Calculated properties

Q: What does r²SCAN with HSE06 band edges give for B on Al's site in MgAl2O4 spinel (Fd-3m) (in the growth that favours it most, with chemical potentials relative to the elements of -5.1 eV for B and -6.71 eV for Al) (remark: the defect may not keep this charge in a larger cell; an unsure finite-size correction; not checked against measurements)?
A: The formation energy (charge +4, Fermi level at VBM) is 1.59 eV.

Q: What does DD-r²SCAN give for cobalt substituting for zirconium (Co_Zr) in monoclinic O₂Zr (P2₁/c, No. 14) (spin state with total moment 5 μB for defect charge 0 and 4 μB for defect charge -1) (remark: such values missed their lab check)?
A: The vertical PL energy, conduction band electron captured by the defect at q = 0 is 3.30 eV.

Task: estimate the rev-vdW-DF2//r²SCAN+rVV10 result for the reaction HfCl4 → HfCl3* + Cl* at a full inhibitor layer of benzenethiol (bound by PhSH → C6H5* + S* + ½ H2; 1.9 per nm²), less one molecule per cell, on Ru(0001) (clean surface) (1.57 nm² surface unit cell) (remark: not checked against measurements).
Answer: energy of the transition state with respect to the separated reactants -2.16 eV, ΔE‡ (from the adsorbed state) 0.20 eV, E_TS(inhibited) − E_TS(uninhibited), each at its best site 0.16 eV and final-state energy with products adsorbed, relative to reactants at infinite separation -2.50 eV

Task: estimate the ωB97M-V/SMD//B3LYP-D4 result for the reaction in which H₂O₂ in water oxidizes the germanium–silicon bond of the SiGe model cluster Ge(SiH₃)(OH)₂-SiH₃ (1 further explicit water, etchant at 1 mol/L, multistep oxidation) (remark: this method missed its lab check).
Answer: Gibbs free energy change from the separated reactants to the product complex at 25 °C -441.5 kJ mol⁻¹

Q: What does r²SCAN+rVV10 give for AlMe3 adsorbed on chlorinated monoclinic HfO2(-111), with 2.3 terminal Cl and 6.9 bridging Cl per nm² (coverage 0.76 per nm², intact)?
A: The shortest Al(adsorbate)-Cl(surface) bond length is 2.59 Å and the largest change in d(Al–C) from the free to the adsorbed molecule is 0.019 Å.

Q: What does HSE06 give for Ge on As's site in zinc-blende InAs (F-43m) (with the pure elements as reservoirs) (remark: not checked against measurements)?
A: The energy of defect formation with the Fermi level at the gap centre is 1.62 eV, the lowest-formation-energy charge state at midgap is -1 e, the formation energy (charge 0, Fermi level at VBM) is 1.65 eV and the formation energy (charge -1, Fermi level at VBM) is 1.83 eV.

Task: estimate the HSE06 result for N occupying the oxygen site in underdense a-InGaZnO₄ (ρ = 4.75 g cm⁻³) (parent site O, CN = 3: Ga 1.83 Å, In 2.10 Å, In 2.21 Å, Fermi level: CBM, references: ½N₂, ½O₂) (remark: a learned potential made the glass; not checked against measurements, and a related check on crystals missed; a single hole may be bound too weakly; one site in one model).
Answer: formation energy of the defect in the 0 charge state 4.59 eV

Task: estimate the r²SCAN+rVV10 result for Ta_2 on ML 1T-HfS₂ (most favorable adsorption geometry found, cluster unreacted with the surface) (remark: this method missed its lab check; rests on an intact structure that is metastable against reacting with the surface).
Answer: per-atom dissociation energy of the supported cluster into isolated adatoms -0.39 eV, energy required to detach a single atom from the cluster onto the bare surface as an isolated adatom -0.78 eV, energy per atom above the bulk-metal reference 3.51 eV and average binding energy per atom of the supported cluster, free-atom reference (positive = bound) 4.79 eV

Q: What does rev-vdW-DF2 give for beta-HTa₂ (remark: not checked against measurements)?
A: The harmonic formation free energy at 200 °C relative to solid Ta and gaseous H₂ at 1 bar is -0.010 eV per atom, the harmonic formation free energy at 300 °C relative to solid Ta and gaseous H₂ at 1 bar is 0.017 eV per atom and the harmonic formation free energy at 400 °C relative to solid Ta and gaseous H₂ at 1 bar is 0.044 eV per atom.

Task: estimate the r2SCAN result for an N atom (bonded to 5 Ti at 2.11 to 2.17 Å and 1 Hf at 2.19 Å; in the electrode's outer plane against the amorphous HfO2) in a stack of pair of (001) TiN electrodes separated by amorphous HfO₂ and amorphous SiO₂ (stack enriched in O by 1.7 atoms/nm²) (remark: one small model of the interface).
Answer: N Bader charge (ground state) -1.84 e

Q: What does r2SCAN give for an O atom (bonded to 2 In and 2 Ga at 1.93 to 2.15 Å) in indium gallium oxide (amorphous, 1 In per 1 Ga) (quenched structure 1, no defects) (remark: such values missed their lab check; a learned potential made the glass)?
A: The oxygen-17 quadrupolar coupling C_Q is -1.81 MHz and the asymmetry η_Q of the quadrupole coupling tensor is 0.67.

Q: What does RPBE ΔSCF on r²SCAN+rVV10 geometries give for an O atom (bonded to 2 H, and to Ir of the surface) of intact adsorbed H2O on (111) surface of iridium with 25% of its fcc hollows occupied by oxygen in a 2×2 superstructure (coverage = 0.98/nm2) (remark: not checked against measurements)?
A: The XPS chemical shift of O 1s vs. O bonded to 2 H in H₂O(g) (adsorbate-free surface work function added) is -0.95 eV.